Calculated properties

PET-MAD-S 1.6 (machine-learned potential) predicts that In4AgAu in P4/mmm, #123 has a bulk modulus K of 56 GPa.

DFT (r2SCAN) predicts that the (010) surface of WInO4 in P21/c (7.2 Å film) has a density of states within about 0.2 eV of the Fermi energy of 0.373 states/eV per atom.

DFT (r2SCAN) predicts that a neutral vacancy on the nickel sublattice (site 1 of 3) in Ni5Ba6O15 in R32, #155 (calculated in a cell of 26 atoms) has an avg. 1NN radial relaxation around the defect (+ outward, − inward) of 0.203 Å and a maximum host-atom displacement of 0.254 Å.

SevenNet-0 (machine-learned potential) predicts that a (110) slab of AgPd2Zr in P4/mmm, #123 (thickness t = 7.3 Å) has an E_surf of 1.0 J/m2.

DFT (r2SCAN) predicts that Ti substituting for Ta (site 1 of 2) in 1T'-TaTe2 in C2/m (1 in 9) (remark: doubtful: it includes the strain energy of another functional's geometry) has a substitution energy E_sub of -0.9 eV.

hybrid DFT (HSE06) predicts that As substituting for Ge (site 1 of 3) in ZrTiNi2Ge4 in P4mm (1 in 16) has a density of states within about 0.4 eV of the Fermi energy of 0.486 states/eV per atom.

EAM (force field) gives AgAu7PtPd2 in Cm, #8 a polycrystalline shear wave velocity of 1.376 km s⁻¹ and an elastic-constant Debye temperature TD of 182.9 K.

MACE-MPA-0 (machine-learned potential) gives a neutral V vacancy (next to 13 V and 1 Zn) in V8Zn in I4/mmm (27-atom cell, Zn-rich) an E_form of 2.6 eV.

DFT (r2SCAN) predicts that the neutral nitrogen interstitial in AlNb4B in P4/mcc, #124 (calculated in a cell of 24 atoms) has a density of states within about 0.4 eV of the Fermi energy of 0.483 states/eV per atom.

r²SCAN+D3(BJ)-ATM+SOC predicts that substitutional arsenic on the sulfur site (site 3 of 5) in W3NbS5Te3 in P3m1, #156 (1 of 15 replaced) has a substitution energy E_sub of 1.6 eV.

DFT (r2SCAN) predicts that neutral interstitial nickel in In4NiPd in Fmmm, #69 (calculated in a cell of 24 atoms) has a maximum host-atom displacement of 0.136 Å.

HISS predicts that the (100) surface of K3OBr in P4/mbm (14.5 Å film) has a CBM depth below vacuum of 0.6 eV.

hybrid DFT (HSE06) gives a neutral cesium antisite on the rubidium site in ordered Cs0.5Rb0.5C in Pnma, #62 (32-atom supercell, elemental reference states) (remark: doubtful: it includes the strain energy of another functional's geometry) an E_form of 0.1 eV.

DFT-PBEsol predicts that the (110) surface of TaIrGe in F-43m (10.5 Å film) has a work function Φ of 4.6 eV.

DFT (r2SCAN) predicts that Sb substituting for Mg in Mg6TiO8 in Fm-3m (1 in 24) has a substitution energy E_sub of 8.0 eV.

PBEsol+SOC predicts that substitutional antimony on the sulfur site in Mg6SSe5 in C2/m, #12 (1 of 4 replaced) (remark: doubtful) has a total spin moment ms of the cell of 0.313 Bohr magnetons, a largest atomic spin magnetic moment of 0.056 Bohr magnetons and a maximum on-site orbital magnetic moment (absolute value) of 0.016 Bohr magnetons.

DFT (r2SCAN) predicts that a neutral vacancy on the yttrium sublattice (15-fold site) in Zn2AgY5 in Fmmm, #69 (32-atom supercell, elemental reference states) has an E_form of 2.3 eV.

DFT (LDA) gives Au3Ge2 in P-1, #2 a density of states within about 0.2 eV of the Fermi energy of 0.333 states/eV per atom.

HSE12 predicts that the (100) surface of CuIn2PSe2 in I-4m2 (8.2 Å film) has a computed smallest valence-to-conduction band gap at the same k-point of 1.155 eV.

HISS gives a (100) slab of ordered InP0.5As0.5 in Pmn21, #31 (thickness t = 6.3 Å) a CBM depth below vacuum of 4.4 eV.

vdW-DF2 predicts that a (11-20) slab of Ga4CuNi2Y in R-3m, #166 (thickness t = 10.1 Å) has a work function Φ of 4.5 eV.

DFT (r2SCAN) gives a (110) slab of SnMoTi in I4/mmm, #139 (thickness t = 4.4 Å) a mean NN distance of 2.679 Å, an extent of the slab's atomic coordinates along the surface normal of 2.258 Å and a separation of the closest pair of atoms of 2.503 Å.

r²SCAN+SOC predicts that a neutral H interstitial in Hf6CN2 in P-31m (27-atom cell, from the pure elements) has an E_form of -1.1 eV.

hybrid DFT (HSE06) predicts that substitutional arsenic on the nitrogen site (next to 1 Hf, 4 Nb and 1 Ti) in NbTi2HfN4 in P4mm, #99 (1 of 16 replaced) has a density of states within about 0.4 eV of the Fermi energy of 0.232 states/eV per atom.